* PbMg16Cd7Te8Se16 (12-1) surface (Pm, monoclinic): r²SCAN surface energy per unit area 0.4 J/m2
* LiNi6Ga6 (101) surface (Immm, orthorhombic), without spin polarization: r²SCAN surface energy per unit area 1.6 J/m2
* Nb2Mo (001) surface (I4/mmm, tetragonal): r²SCAN surface energy per unit area 2.7 J/m2
* Ni2CrO2(BO3) (Pbam, orthorhombic), (201) facet: r2SCAN+U surface energy per unit area 1.4 J/m2
* strontium metaniobate (010) surface (Pbcn, orthorhombic): r²SCAN surface energy per unit area 0.8 J/m2
* NaHgAsO4 (001) surface (Cmcm, orthorhombic): r²SCAN surface energy per unit area 0.4 J/m2
* YCo2B2 (001) surface (I4/mmm, tetragonal), without spin polarization: r²SCAN surface energy per unit area 2.0 J/m2
* La2Ir2Si (C2/c), (100) surface: r²SCAN surface energy per unit area 1.0 J/m2